DFT results

Task: estimate the r2SCAN with HSE06 band edges result for substitutional As on the O site (As_O) in antiferroelectric lead(II) zirconate (on the 4e site with 2 Zr + 2 Pb neighbours at a mean 2.33 Å, in the growth that favours it most, with chemical potentials relative to the elements of -0.07 eV for As and -2.35 eV for O) (remark: not checked against measurements).
Answer: formation energy with Fermi level at valence band top (charge -1) 6.71 eV

Task: estimate the r2SCAN ΔSCF on r2SCAN+rVV10 geometries result for a C atom (bonded to 3 H and N; one of 4 alike) of intact adsorbed SiMe2(NMe2)2 on bare (0001)-oriented cobalt surface (adsorption density 1.19 nm⁻²) (remark: not checked against measurements; the hole is probably overscreened in this small cell).
Answer: core-level C 1s binding-energy shift (relative to C bonded to 3 H and N in gaseous SiMe2(NMe2)2, after adding the adsorbate-free surface's work function) -0.19 eV

Q: What does HSE06 on r2SCAN geometries give for an O atom (bonded to 2 Ga and 1 Zn at 1.86 to 2.09 Å) in amorphous Ga-Zn-O with Ga:Zn = 2:1 (defect-free quenched configuration #3) (remark: such values missed their lab check; a learned potential made the glass)?
A: The quadrupole coupling C_Q of ¹⁷O is 5.00 MHz.

Q: What does PBEsol on HSE06 geometries give for Ti on Zr's site next to a vacancy of O in monoclinic ZrO2 (space group P21/c) (charge -1, spin 1/2, on the O site with 3 Zr at a mean 2.09 Å, about C1 symmetry)?
A: The net spin on all the O atoms is 0.12 electrons, the net spin on all the Ti atoms is 0.84 electrons and the net spin on all the Zr atoms is 0.04 electrons.

Task: estimate the HSE06 on r2SCAN geometries result for a Zn atom (bonded to 4 O; 2.97 Å from the defect) at interstitial H (charge +1; as a hydroxyl; nearest metals Zn at 2.4 Å, Ga at 2.4 Å, Zn at 2.6 Å, In at 2.7 Å and Ga at 2.8 Å) in amorphous In-Ga-Zn oxide (In:Ga:Zn = 1:1:4) (remark: such values missed their lab check; a learned potential made the glass; includes a lasting rearrangement of the glass).
Answer: quadrupole coupling C_Q of ⁶⁷Zn 11.7 MHz

Task: estimate the r2SCAN+rVV10 result for the band of the symmetric N-C stretch of CH3 bonded to N (one mode per cell) at the reacting site before the step SiMe3* → SiMe2* + Me* (earlier: SiMe3(NMe2) dissociates at its bond to NMe2) on Al(111) with no preadsorbed species (cell area 1.1 nm²) (remark: such values missed their lab check in r2SCAN+rVV10).
Answer: harmonic wavenumber 905 cm-1 and harmonic wavenumber with D in place of H 801 cm-1

Q: What does r2SCAN+rVV10 give for a gain peak (mostly the C-H stretch of CH3 bonded to N; the higher in wavenumber of 2 such) in the infrared difference spectrum (after less before, reacting groups only, field normal to the surface, 20 cm-1 line width) of the step SiMe3(NMe2) → SiMe3* + NMe2* on Rh(111) with no preadsorbed species (cell area 1.0 nm²) (remark: such values missed their lab check in r2SCAN+rVV10; the product may have lower forms)?
A: The harmonic wavenumber is 2991 cm-1.

Task: estimate the ωB97M-V//ωB97X-D3(BJ) result for the gas-phase protolysis Ru(Me-amd)2(CO)2 + H2O2 → Ru(Me-amd)(OOH)(CO)2 + HMe-amd (HMe-amd: N,N'-dimethylacetamidine, Me-amd: N,N'-dimethylacetamidinate).
Answer: Eckart tunneling factor at the highest transition state (100 °C) 1, Eckart tunneling factor at the highest transition state (200 °C) 1, Eckart tunneling factor at the highest transition state (300 °C) 1 and Eckart tunneling factor at the highest transition state (400 °C) 1